compound; space group; case; functional; remark; result
Nb5Mo4Co; P4/mmm, No. 123; -; vdW-DF3-opt1; -; calculated bandgap energy 0.00 eV
Ag2In6Sn; Cm; neutral C interstitial, 27-atom cell, from the pure elements; r2SCAN+SOC; -; energy of formation 2.51 eV
CdZn7S7Se; Pm; neutral S vacancy (site 1 of 7), 32-atom cell; r2SCAN; -; "calculated widest DOS gap near the Fermi level E_F 1.594 eV; calculated ε(lowest unoccupied) − ε(highest occupied) 1.594 eV"
MgHfPt14; P4/mmm, No. 123; neutral hafnium antisite on the platinum site (HfPt) (site 1 of 5), relative to the pure elements, supercell of 32 atoms; HSE06; doubtful: it includes the strain energy of another functional's geometry; energy of formation -4.49 eV